Simulation summary

V_O defect in the interface region of a-ZrO₂ on a-Al₂O₃, 0.1 Å into the a-Al₂O₃ from interface 1 / r2SCAN (remark: one site in one model; a metastable level in HSE06; the same calculation in HSE06 missed its lab check) / defect level (+1/0) above EV of a-ZrO₂ 2.70 eV